Calculated properties

Crystal; Space group; System; Theory; Remark; Result
AlN; -; C_i defect, global-minimum configuration found for each charge state; hybrid DFT (HSE06); not checked against measurements; "change in charged-state formation energy at EF = VBM, q = +1, hydrostatic ΔV/V = -1.5% 266 meV; change in charged-state formation energy at EF = VBM, q = +1, hydrostatic ΔV/V = +1.5% -259 meV; formation energy at -2% (001) biaxial strain relative to the unstrained crystal, charge state +1, Fermi level at the valence band maximum 288 meV; formation energy at +2% (001) biaxial strain relative to the unstrained crystal, charge state +1, Fermi level at the valence band maximum -354 meV; change in defect formation energy at -1% strain under uniaxial stress along [100] for charge state +1, most favorable orientation, Fermi level at the VBM 24 meV; change in defect formation energy at +1% strain under uniaxial stress along [100] for charge state +1, most favorable orientation, Fermi level at the VBM -75 meV"
Si; -; (N_i + As_Si) complex, global-minimum configuration found for each charge state; hybrid DFT (HSE06); the pair may not be bound; "change in charged-state formation energy at EF = VBM, q = +2, hydrostatic ΔV/V = -1.5% 77 meV; change in charged-state formation energy at EF = VBM, q = +2, hydrostatic ΔV/V = +1.5% -75 meV; formation energy shift for q = +2 at EF = EV under -2% in-plane biaxial strain on (001), energetically preferred orientation -52 meV; formation energy shift for q = +2 at EF = EV under +2% in-plane biaxial strain on (001), energetically preferred orientation 11 meV; change in defect formation energy at -1% strain under uniaxial stress along [110] for charge state +2, most favorable orientation, Fermi level at the VBM 13 meV; change in defect formation energy at +1% strain under uniaxial stress along [110] for charge state +2, most favorable orientation, Fermi level at the VBM -7 meV"
monoclinic HfO2; P21/c; Cu on Hf's site, in its lowest form at each charge; hybrid DFT (HSE06); "the spin is unsure; the supercell may bias an open shell's anisotropy; not checked against measurements"; "change in charged-state formation energy at EF = VBM, q = -1, hydrostatic ΔV/V = -1.5% -32 meV; change in charged-state formation energy at EF = VBM, q = -1, hydrostatic ΔV/V = +1.5% 48 meV; formation energy at -2% (001) biaxial strain relative to the unstrained crystal, charge state -1, Fermi level at the valence band maximum -136 meV; formation energy at +2% (001) biaxial strain relative to the unstrained crystal, charge state -1, Fermi level at the valence band maximum 107 meV; ΔE^f (q = -1, EF = Ev, σ ∥ [100], ε = -1%) 25 meV; ΔE^f (q = -1, EF = Ev, σ ∥ [100], ε = +1%) -22 meV"
GaN; -; Ru_i defect, global-minimum configuration found for each charge state; hybrid DFT (HSE06); "the spin is unsure; not checked against measurements"; "change in defect formation energy at -1.5% volumetric strain under hydrostatic deformation, charge state 0 399 meV; change in defect formation energy at +1.5% volumetric strain under hydrostatic deformation, charge state 0 -385 meV; ΔE_form (-2% biaxial strain, (001) plane, q = 0) 640 meV; ΔE_form (+2% biaxial strain, (001) plane, q = 0) -638 meV; change in defect formation energy at -1% strain under uniaxial stress along [100] for charge state 0, most favorable orientation 100 meV; change in defect formation energy at +1% strain under uniaxial stress along [100] for charge state 0, most favorable orientation -118 meV"
4H-SiC; -; (P_Si + B_C) complex, global-minimum configuration found for each charge state; hybrid DFT (HSE06); not checked against measurements; "change in charged-state formation energy at EF = VBM, q = +1, hydrostatic ΔV/V = -1.5% 47 meV; change in charged-state formation energy at EF = VBM, q = +1, hydrostatic ΔV/V = +1.5% -48 meV; formation energy at -2% (001) biaxial strain relative to the unstrained crystal, charge state +1, Fermi level at the valence band maximum 91 meV; formation energy at +2% (001) biaxial strain relative to the unstrained crystal, charge state +1, Fermi level at the valence band maximum 47 meV; change in defect formation energy at -1% strain under uniaxial stress along [100] for charge state +1, most favorable orientation, Fermi level at the VBM 12 meV; change in defect formation energy at +1% strain under uniaxial stress along [100] for charge state +1, most favorable orientation, Fermi level at the VBM -17 meV"
α-quartz SiO2; P3221; interstitial Fe, in its lowest form at each charge; hybrid DFT (HSE06); "the supercell may bias an open shell's anisotropy; not checked against measurements"; "change in charged-state formation energy at EF = VBM, q = +2, hydrostatic ΔV/V = -1.5% 8 meV; change in charged-state formation energy at EF = VBM, q = +2, hydrostatic ΔV/V = +1.5% 5 meV; formation energy at -2% (001) biaxial strain relative to the unstrained crystal, charge state +2, Fermi level at the valence band maximum 75 meV; formation energy at +2% (001) biaxial strain relative to the unstrained crystal, charge state +2, Fermi level at the valence band maximum -8 meV; change in defect formation energy at -1% strain under uniaxial stress along [100] for charge state +2, most favorable orientation, Fermi level at the VBM -12 meV; change in defect formation energy at +1% strain under uniaxial stress along [100] for charge state +2, most favorable orientation, Fermi level at the VBM -3 meV"